First-principles data

Compound & Space group & Case & Functional & RPA energy of atop CO relative to its most stable non-atop site [eV] & Random-phase approximation (RPA) energy of atop-bound H minus that at its lowest-energy alternative site [eV] \\
\hline
Sr-Y-Pd compound SrYPd$_2$ & No. 123 & (001) facet & the study of adsorption in the RPA (on RPBE's orbitals and structures) & 0.50 & 0.03 \\